Computed values

r2SCAN meta-GGA gives LiCaN [Pnma] (remark: without LO-TO splitting) a highest zone-center phonon of 627 cm-1.
r2SCAN meta-GGA predicts that CaAg2GeS4 [I222] (remark: without LO-TO splitting) has a highest zone-center phonon of 386 cm-1.
r2SCAN+U gives K2NiO2 [I4/mmm] (remark: without LO-TO splitting) a highest zone-center phonon of 832 cm-1.
r2SCAN+rVV10 gives AgCu2TaSe4 [P-42m] (remark: without LO-TO splitting) a highest zone-center phonon of 271 cm-1.
r2SCAN meta-GGA gives BaCuF4 [Cmc2_1] (remark: without LO-TO splitting) a highest zone-center phonon of 540 cm-1.
r2SCAN meta-GGA gives Cu2Al2Se3S [C2] (remark: without LO-TO splitting) a highest zone-center phonon of 412 cm-1.
r2SCAN meta-GGA gives MoPt2 [Immm] (remark: has imaginary modes; without LO-TO splitting) a highest zone-center phonon of 181 cm-1.
r2SCAN meta-GGA gives AgMg2GaS4 [I-42m] (remark: without LO-TO splitting) a highest zone-center phonon of 356 cm-1.
r2SCAN meta-GGA predicts that Y2Ag5F12 [C2/m] (remark: has imaginary modes; without LO-TO splitting) has a highest zone-center phonon of 467 cm-1.
r2SCAN+rVV10 predicts that Cu3TaTe3Se [R3m] (remark: without LO-TO splitting) has a highest zone-center phonon of 268 cm-1.
r2SCAN meta-GGA predicts that trigonal holmium trihydride (remark: has imaginary modes; without LO-TO splitting) has a highest zone-center phonon of 1416 cm-1.
r2SCAN meta-GGA predicts that Ca2BN2F [Pnma] (remark: without LO-TO splitting) has a highest zone-center phonon of 1827 cm-1.